We ran r2SCAN+rVV10 on a two-dimensional (2D) nanosheet of TiCl2 (titanium dichloride) (#160) (3 layers thick) and found that its electron band mass is 1.40 m_e. When Bi_Sn in HfMg4O8Sn (#216) (on 1 of 4 sublattice sites) is calculated with DFT (PBEsol), the substitution energy E_sub is 2.37 eV. When the (001) surface of Li2CuSn2 (I41/amd) (9.6 Å film) is calculated with DFT (PBEsol), the D(E) averaged from about 0.2 eV below to about 0.2 eV above EF is 0.512 states/eV per atom. We ran DFT (PBEsol) on IrPTe (#198) and found that its calculated max. energy gap near EF is 0.714 eV and its calculated ε(lowest unoccupied) − ε(highest occupied) is 0.714 eV. When Hg_Cd in CdSeTe4Zn4 (#8) (on 1 of 5 sublattice sites) is calculated with N12 (remark: doubtful: it includes the strain energy of another functional's geometry), the substitution energy E_sub is 0.59 eV. When Cr2Rh3Zn (#123) is calculated with DFT (PBEsol), the lattice parameter a is 2.989 angstrom, the unit-cell edge length c is 8.850 angstrom, the density is 10.04 g/cm³, the mean nearest-neighbor separation is 2.554 angstrom and the shortest interatomic distance d_min is 2.530 angstrom. When P substituting for Se (site 3 of 3) in Ga4Se3S (Pmc21) (1 in 12) is calculated with r2SCAN+D3(BJ), the lattice parameter a is 3.726 angstrom, the lattice parameter b is 6.450 angstrom, the unit-cell edge length c is 15.67 angstrom, the average bond length at the dopant site (3 nearest neighbors) is 2.299 angstrom and the change in cell volume per atom is -1.391 %. When the (001) surface of orthorhombic CoO3Yb (10.0 Å thick film) is calculated with hybrid DFT (HSE06) (remark: 4f levels left out), the calculated minimum direct band gap is 2.910 eV.